Computed values

With rev-vdW-DF2, we obtain for Cl incorporated interstitially just under the mixed Ni–Si termination of NiSi(111) (axes b < a < c, 1.3 Cl atoms/nm², most stable site 2.15 to 4.3 Å deep) (remark: a whole plane shifted sideways, so it may depend on the slab's size; metastable, as a structure with a displaced host atom lies over 1 eV lower) a ν_min(Cl) (lowest of 3 modes, fixed host) of 127 cm⁻¹, a vibrational wavenumber of Cl in the frozen host (intermediate mode of three) of 216 cm⁻¹ and a highest of the three vibrational frequencies of Cl (host atoms fixed) of 339 cm⁻¹.
With DFT (r2SCAN), we obtain for an additional Cl atom in a-Ta2N (in one cell, at the most stable site, with nearby atoms Ta 2.44, Ta 2.46, Ta 2.50, Ta 2.72 Å away) (remark: a learned potential made the glass) a chlorine vibrational wavenumber in the fixed host (lowest of three modes) of 244 cm⁻¹, a frequency of the second-lowest of the three chlorine vibrational modes with the host held fixed of 279 cm⁻¹ and a highest of the three Cl vibrational frequencies with host atoms fixed of 315 cm⁻¹.